Calculated properties

We ran PBEsol on the (0001) face of indium copper oxide (InCu3O2) (R-3m, #166) (9.7 Å slab) and found that its WF is 4.58 eV.

When O substituting for N (site 4 of 4) in Ge3Si3N8 (Imm2) (1 in 16) is calculated with r2SCAN, the cell length a is 5.646 angstrom, the unit cell dimension b is 5.684 angstrom, the lattice parameter c is 8.011 angstrom, the average distance from the impurity site to the 4 nearest atoms is 2.021 angstrom and the ΔV/V (per-atom volumes) is 1.181 %.

When the (100) face of lanthanum bismuth oxide (La2BiO2) (I4/mmm, #139) (6.1 Å slab) is calculated with RPBE+D3, the WF is 2.64 eV.

When a freestanding sheet of Sb2OTe2 (C2/m, #12) (number of layers: 1) is calculated with PBE+D3, the conduction band minimum below the vacuum level is 3.22 eV.

When the (110) surface of YLuN2 (P4/mmm) (9.5 Å film) is calculated with PBE, the conduction band minimum below the vacuum level is 2.90 eV.

We ran WC on cesium potassium bromide (CsKBr2) (R-3m, #166) and found that its average electron effective mass is 0.38 m_0.

We ran PBEsol on the (100) surface of LiLaBi2 (P4/nmm) (4.5 Å film) and found that its ⟨dNN⟩ is 2.925 angstrom, its geometric slab thickness excluding atomic radii is 4.579 angstrom and its shortest nearest-neighbor distance is 2.735 angstrom.

When the (100) surface of orthorhombic ZnGeN2 (Pna21) (13.8 Å film) is calculated with PBE+D3, the conduction band minimum below the vacuum level is 4.14 eV.

When the (11-20) surface of MgZnO2 (P3m1) (6.5 Å film) is calculated with PBEsol, the ionization energy is 5.81 eV.

When TlIn (Imma) is calculated with PW91 (remark: doubtful: it includes the strain energy of another functional's geometry), the ΔHf is 0.03 eV atom⁻¹.

When GeSiO4 (P21/c, #14) is calculated with PBEsol+D3, the calculated band gap is 2.80 eV.

When a freestanding sheet of SnGeBi2Sb2Te8 is calculated with PBEsol (remark: doubtful), the conduction band minimum below the vacuum level is 4.38 eV.